First-principles data

crystal  symmetry  system  functional  remark  result
wurtzite GaN  P63mc  vacancy of Ga next to a vacancy of N, charge -1, spin 1/2, about C1 symmetry, nucleus: N with 4 Ga at 1.94 to 1.96 Å, 2.97 Å from the atom with the most spin  hybrid DFT (HSE06)  -  ¹⁴N isotropic hyperfine coupling constant 4.46 MHz; ¹⁴N anisotropic hyperfine constant b (A∥ = a + 2b) 2.03 MHz; ¹⁴N nuclear quadrupole coupling constant 0.05 MHz; integrated spin magnetization in the atom's Voronoi volume 0.035 electrons; net s-electron spin within the atom's projector augmented-wave sphere 0.002 electrons; atomic p spin population ρp (PAW sphere) 0.026 electrons
reaction AlH3(N(CH3)3)* → AlH2(N(CH3)3)* + H* on Al/Sc-terminated Al3Sc(111) precovered with 16.4 Al per nm²  -  slab cell with a surface area of 1.16 nm²  RPBE//rev-vdW-DF2  the barrier may be too high, as the path starts above the reactants' lowest state; the surface itself rearranges  apparent activation energy relative to the gas-phase reactant 0.08 eV
gaseous tetrafluoroethylene (C2F4)  -  C atom (bonded to 2 F and C; one of 2 alike), single molecule in vacuum  r²SCAN ΔSCF on r²SCAN+rVV10 geometries  -  C 1s XPS binding energy on the vacuum scale with single-line experimental calibration 296.37 eV; ΔBE(C 1s) vs. gas-phase CH4 (reference C bonded to 4 H) 5.53 eV; initial-state contribution to the C 1s core-level shift relative to C bonded to 4 H in gas-phase CH4 5.85 eV; C 1s final-state shift (screening part only) vs. C bonded to 4 H in CH4(g) -0.32 eV
second TS in the aqueous Sc-O bond-breaking reaction between HF and the Sc(OH)F(H2O)-OSc(OH)2(H2O) cluster model of Sc2O3  -  3 further explicit waters, etchant at 1 mol/L, a path on which the metal first binds the new group; at this point: Sc-O breaks  B3LYP-D4/C-PCM  -  Sc(central)–O(leaving) bond length 2.904 angstrom; imaginary-mode frequency νi (magnitude) 99 1/cm
AlB2-type tantalum diboride  -  -  RPBE  not checked against measurements  squared Drude plasma frequency (ħω_p)² along a 78.0 eV²; c-axis Drude plasma energy squared 83.2 eV²
hydroxylated wurtzite-structure ZnO(0001) with 5.6 bridging OH per nm², following replacement of 1.8 OH per nm² with F  -  reaction OH(surface) + 1/2 F2(g) → F(surface) + 1/2 O2(g) + 1/2 H2(g), 1.08 nm² slab cell  RPBE//r²SCAN+rVV10  not checked against measurements; the polar slab has an unscreened field  average reaction energy from zero to this coverage -0.89 eV
Rh (rhodium metal)  Fm-3m  O_i diffusion, exposed to H2O and H2 at 1 bar each, extrapolated from infinite dilution, ignoring compound formation  PBEsol + harmonic transition-state theory on rescaled r²SCAN geometries and vibrations  the same calculation in r2SCAN missed its lab check on diffusivities  log₁₀[Φ/(atoms m⁻¹ s⁻¹)] at 100 °C -51.9; log₁₀[Φ/(atoms m⁻¹ s⁻¹)] at 400 °C -19.6; log₁₀[Φ/(atoms m⁻¹ s⁻¹)] at 800 °C -4.5
AlCl4 adsorbed on the Al/Co-terminated CoAl(110) surface  -  -  rev-vdW-DF2  this method missed its lab check; a bond is so stretched that an adsorbate may be little more than its pieces; some starts fell apart, so it may be short-lived  E_f [reference phases: Al(s), HCl(g), H2(g)] -6.56 eV
Ru(C6H6)(chd)/O3 thermal ALD process for Ru on Ru(0001)  -  doses: 10 Pa for 2 s then 100 Pa for 10 s, with 5 s purges, chd: 1,3-cyclohexadiene  a mean-field microkinetic model on r²SCAN+rVV10//rev-vdW-DF2 (worse than guessing on published processes)  this model missed its lab check; depends on steps whose barriers are unknown; the model has no sink for the precursor's carbon, so any that stays limits growth  onset temperature of the ALD window in a scan from 50 to 400 °C 325 °C
gaseous 4-MeC6H4NH2  -  name: 4-methylaniline  binary-encounter-Bethe (BEB) theory on Hartree-Fock orbitals with an ωB97M-V threshold  -  σ_max (total electron-impact ionization) 17.8 Å²
Pbcn Hf0.5Zr0.5O2 (010) slab in vacuum (5 cation layers)  -  bare slab with cations ordered in alternating Hf and Zr planes, Miller indices for a 4.9 × 5.7 × 5.2 Å cell  r²SCAN+rVV10  the same calculation in HSE06 missed its lab check; the k-mesh can miss a band edge  bulk-referenced ionization potential on the side with the higher vacuum level 7.97 eV; ionization energy from the bulk VBM at the surface with the lower vacuum level 7.74 eV
gaseous CoOCl⁻  -  quartet, anion of: chlorooxocobalt  ωB97X-D3(BJ)  -  Hirshfeld partial charge on cobalt 0.02 e; Hirshfeld partial charge on oxygen -0.58 e; Hirshfeld partial charge on chlorine -0.44 e; Hirshfeld spin density on Co 2.40; Hirshfeld spin density on O 0.54; Hirshfeld spin density on Cl 0.06
MoO2Cl2 adsorbed on hydroxylated rutile SnO2(110), with 4.7 terminal OH and 4.7 bridging OH per nm²  -  coverage 0.78 per nm², intact  r²SCAN+rVV10  -  surface preparation energy (distortion to the adsorption geometry) 1.07 eV; adsorbate deformation energy 1.33 eV; adsorbate-slab interaction energy, excluding deformation energies -3.40 eV; change in nonlocal dispersion energy on adsorption -0.40 eV; ΔE_ZPE on adsorption 0.03 eV; highest normal-mode wavenumber of the adsorbate in the harmonic approximation 1013 1/cm
β-gallium(III) oxide  -  complex formed by a native O interstitial and a native O interstitial (O_i–O_i), charge +1, spin 1/2, about C1 symmetry, nucleus: O with 1 O at 1.43 Å and 2 Ga at 1.89 to 1.94 Å, 2.46 Å from the atom with the most spin  hybrid DFT (HSE06)  this charge is never the stable one  isotropic part of the ¹⁷O hyperfine tensor -2.46 MHz; electron–nuclear dipolar coupling constant T for ¹⁷O (A∥ = A_iso + 2T) -2.95 MHz; nuclear quadrupole coupling constant of ¹⁷O -15.4 MHz; ηQ 0.33; integrated spin magnetization in the atom's Voronoi volume 0.013 electrons; atomic p spin population ρp (PAW sphere) 0.012 electrons
hydrogen interstitial (H_i) in a-In-Ga-Zn-O with In:Ga:Zn = 1:1:2  -  EF = E_CBM, μ = ½E(H2)  hybrid DFT (HSE06)  a learned potential made the glass; the activation energy is too high, to judge by measurements  standard deviation among samples of the sum E_f(most stable site) + long-range Em, charge +1 0.07 eV
(OH + H)/Si0.5Ge0.5(100) (one Si–OH and one Ge–H per dimer, alternate sides of the row)  -  etch step (*Ge)(*GeH)(*Si)Si(OH) + HF(g) + HF(g) → (*Ge)(*Si)SiF(OH) + *GeH2 + HF(g) (HF breaking the Si-Ge dimer bond, with a second HF as the proton's relay), Si site with initial bond lengths Si–O 1.66 Å, Si–Si 2.36 Å, Si–Ge 2.40 and 2.46 Å, cleavage of the 2.46 Å bond, 1.22 nm² surface cell  HSE06-D3(BJ)//r²SCAN+rVV10 with a ωB97M-V cluster correction  r2SCAN+rVV10 missed its lab check on barriers; one random arrangement of the alloy  E_act (adsorbed reactants → TS) 1.60 eV; ETS (relative to separated reactants) 0.51 eV; activation energy of the reverse reaction starting from the adsorbed products 2.45 eV